First-principles data

Within DFT (PBEsol), the (11-20) surface of Ti3WRu4 (R-3m) (6.5 Å film) is found to have a DOS within ~0.2 eV of E_F of 0.810 states/eV per atom.
A (110) film of Sc2ZrZn (about 9 Å thick (on the ordered crystal's own axes), with Y for the outermost Sc) was studied in DFT-LDA, where its DOS within ~0.2 eV of E_F equals 1.095 states/eV per atom.
A (101) film of Ag2In (about 8 Å thick ({610} on the underlying cubic axes)) was studied in DFT (PBEsol), where its DOS within ~0.2 eV of E_F equals 0.386 states/eV per atom.
Within DFT-LDA, a (100) slab of Sb2 Sn1 Sr2 (P4/mbm, no. 127) (16.4 Å thin film) (remark: doubtful) is found to have a DOS within ~0.2 eV of E_F of 0.311 states/eV per atom.
A (100) slab of Hf1 In1 Pt1 Rh1 (I-4m2, no. 119) (8.4 Å thin film) was studied in DFT-LDA, where its DOS within ~0.2 eV of E_F equals 0.607 states/eV per atom.
A (010) slab of Al1 La2 Si1 (Pmc2_1, no. 26) (12.1 Å thin film) was studied in DFT (PBEsol), where its DOS within ~0.2 eV of E_F equals 1.167 states/eV per atom.
A (001) slab of trinickel phosphide (Ni3P) (Cmcm, no. 63) (6.6 Å thin film) was studied in DFT (PBEsol), where its DOS within ~0.2 eV of E_F equals 0.733 states/eV per atom.
A (10-10) slab of Mo1 O2 Sc1 (R-3m, no. 166) (8.7 Å thin film) was studied in DFT (PBEsol) (remark: doubtful: the cells may differ in a second way, such as a distortion that only some of them made, so their differences needn't come from the stated change), where its DOS within ~0.2 eV of E_F equals 0.444 states/eV per atom.
Within HISS, a (11-20) slab of Co1 Fe2 Ni1 (R3m, no. 160) (3.7 Å thin film) is found to have a DOS within ~0.2 eV of E_F of 0.145 states/eV per atom, an electron spin polarization in an energy window around E_F of 30.95 % and a highest spin magnetic moment among all atomic sites of 3.285 Bohr magnetons.
A (110) film of TaPt (about 9 Å thick ({11-22} on the underlying hexagonal axes), with Ni for the outermost Pt) was studied in r2SCAN meta-GGA, where its DOS within ~0.2 eV of E_F equals 0.781 states/eV per atom.
A (10-10) film of Ag6 La1 Sr2 (film thickness ca. 14 Å, Miller–Bravais indices {11-20} in the hexagonal parent, Cd substitution at the outermost Ag positions) was studied in DFT (PBEsol), where its DOS within ~0.2 eV of E_F equals 0.680 states/eV per atom.
Within mBEEF, the (110) surface of La2RuPd (Fm-3m) (10.1 Å film) is found to have a DOS within ~0.2 eV of E_F of 0.586 states/eV per atom.
Within DFT (PBEsol), Ta4 Ti1 W5 (P4/mmm, no. 123) is found to have a DOS within ~0.2 eV of E_F of 0.885 states/eV per atom, a Hill-averaged shear modulus G_H of 73.73 GPa, an E_VRH of 201.5 GPa, a stiffness matrix element C11 of 365.8 GPa, a stiffness matrix element C12 of 184.1 GPa and a stiffness matrix element C13 of 201.9 GPa.
Within r2SCAN+SOC, a (001) slab of Te4 Zr5 (I4/m, no. 87) (7.6 Å thin film) is found to have a DOS within ~0.2 eV of E_F of 0.898 states/eV per atom.
VMo2 (C2/m) was studied in r2SCAN+rVV10, where its DOS within ~0.2 eV of E_F equals 0.523 states/eV per atom.
Within DFT (PBEsol), a (100) slab of Se1 Ti2 (C2/m, no. 12) (20.6 Å thin film) is found to have a DOS within ~0.2 eV of E_F of 1.071 states/eV per atom.
Within DFT (PBEsol), the (001) surface of La3IrPt (C2/m) (9.4 Å film) is found to have a DOS within ~0.2 eV of E_F of 0.747 states/eV per atom.
Within HISS, a (11-20) slab of Cu1 Ga3 Sc2 (P3m1, no. 156) (4.2 Å thin film) is found to have a DOS within ~0.2 eV of E_F of 0.503 states/eV per atom.
Within r2SCAN+rVV10, a sheet of HfTa2SnSe8 (P2/m) (1 layer) is found to have a DOS within ~0.2 eV of E_F of 0.213 states/eV per atom.
Within optPBE-vdW, a (0001) film of Fe7 Ni2 (thickness ≈ 7 Å, indexed as {111} in the underlying cubic cell, Co substituted for the outermost Fe) is found to have a DOS within ~0.2 eV of E_F of 1.066 states/eV per atom, an electron spin polarization in an energy window around E_F of -72.40 % and a highest spin magnetic moment among all atomic sites of 2.697 Bohr magnetons.
Within HSE06 hybrid DFT, a (10-10) film of Hf6Sn2Ge (about 13 Å thick (on the ordered crystal's own axes)) is found to have a DOS within ~0.2 eV of E_F of 0.460 states/eV per atom.
Within DFT-LDA, the (110) surface of FeCoPt (I4mm) (9.5 Å film) is found to have a DOS within ~0.2 eV of E_F of 1.286 states/eV per atom, an electron spin polarization in an energy window around E_F of -42.53 % and a highest spin magnetic moment among all atomic sites of 2.854 Bohr magnetons.
Within r2SCAN meta-GGA, a (100) slab of Au1 Cu2 Zn1 (I-4m2, no. 119) (3.8 Å thin film) is found to have a DOS within ~0.2 eV of E_F of 0.333 states/eV per atom.
Within HSE03, In1 La1 Pd1 Pt1 (P-6m2, no. 187) is found to have a DOS within ~0.2 eV of E_F of 0.419 states/eV per atom.
A (110) slab of Ag1 In4 Y5 (P4/mmm, no. 123) (10.0 Å thin film) was studied in BLYP, where its DOS within ~0.2 eV of E_F equals 0.839 states/eV per atom.
Within DFT (PBEsol), a (100) slab of Mn1 Pd1 Si2 Y1 (I-4m2, no. 119) (6.0 Å thin film) is found to have a DOS within ~0.2 eV of E_F of 0.832 states/eV per atom, an electron spin polarization in an energy window around E_F of -13.57 % and a highest spin magnetic moment among all atomic sites of 3.091 Bohr magnetons.
Within PBEsol+SOC, a (100) slab of Ni1 Ti2 Zn5 (I4/mmm, no. 139) (3.8 Å thin film) is found to have a DOS within ~0.2 eV of E_F of 0.797 states/eV per atom, a highest spin magnetic moment among all atomic sites of 0.882 Bohr magnetons and a maximum on-site orbital magnetic moment (absolute value) of 0.010 Bohr magnetons.
Within DFT (PBEsol), a (111) slab of L12 VRh3 (6.5 Å thin film) is found to have a DOS within ~0.2 eV of E_F of 1.114 states/eV per atom.
A (110) slab of Ru1 Sc2 Sn1 (P4/mmm, no. 123) (4.5 Å thin film) was studied in vdW-DF-cx, where its DOS within ~0.2 eV of E_F equals 0.740 states/eV per atom.
Within DFT (PBEsol), P1 Pd1 Sc1 (P-62m, no. 189) is found to have a DOS within ~0.2 eV of E_F of 0.214 states/eV per atom, a Hill-averaged shear modulus G_H of 76.04 GPa, an E_VRH of 195.4 GPa, a stiffness matrix element C11 of 247.1 GPa, a stiffness matrix element C12 of 100.3 GPa and a stiffness matrix element C13 of 109.6 GPa.
Within r2SCAN+D3(BJ), the (10-10) surface of Au7Cu2 (P-62m) (6.7 Å film) is found to have a DOS within ~0.2 eV of E_F of 0.271 states/eV per atom.
Al4 As3 Ga1 N2 (R3m, no. 160) was studied in HISS, where its DOS within ~0.2 eV of E_F equals 0.025 states/eV per atom.